DFT results

NaBiHf2O6 [R3], +2% uniaxial strain along [11-20]; PBEsol; calculated electronic band gap: 3.2 eV
Ag1 Br1 Cs2 [R3m], cell parameters taken from Cs2AgCl; B3PW91; calculated electronic band gap: 2.4 eV
B4 Bi1 P1 Sb2 [R3m]; evGW0@PBEsol; calculated electronic band gap: 0.7 eV
Ba1 Co2 F6 [P-31m], under uniaxial strain of +1.6% in the [11-20] direction; AM05+U; calculated electronic band gap: 3.5 eV
ordered In0.2Al0.8P [Imm2], shear strain of +4.5% between the [100] and [001] directions; r2SCANh; calculated electronic band gap: 2.1 eV
Ga2 N7 Sc2 Y3 [R-3m], cell parameters taken from Y3Sc2Al2N7; r2SCAN+D3(BJ)-ATM; calculated electronic band gap: 0.8 eV
Cd2 Mg2 S1 Se3 [P3m1]; LDA; calculated electronic band gap: 1.0 eV
La6Al2O [Fm-3m]; HISS; calculated electronic band gap: 0.0 eV
8H-SiC [P63mc], +3% uniaxial strain along [0001], other dimensions held; HSE06; calculated electronic band gap: 2.6 eV [lab value: unstrained SiC (8H, P63mc): band gap 2.86 eV (indirect, exciton gap)]
Pt4AsP6N [P1]; LDA; calculated electronic band gap: 0.0 eV
Ag3 Na1 Se4 Zr1 [P-43m]; RS-DDH+SOC; calculated electronic band gap: 2.4 eV
Ag1 Ga1 P2 S1 Se5 [P1]; HSE06+D3(BJ); calculated electronic band gap: 1.5 eV
Zn2SiO4 [Imma]; HISS; calculated electronic band gap: 5.2 eV [lab value: Zn2SiO4 (willemite, R-3): band gap 5.4 eV]
Al3As2Sb [P3m1], at 1 GPa; rMGGAC; calculated electronic band gap: 1.4 eV
MgZrRhAl [F-43m]; HSE06; calculated electronic band gap: 1.0 eV
rock-salt BaO [Fm-3m], -0.5% biaxial strain in the (110) plane; HSE06; calculated electronic band gap: 3.3 eV [lab value: unstrained BaO (NaCl structure, Fm-3m): band gap 3.98 eV (2 K, direct, at X)]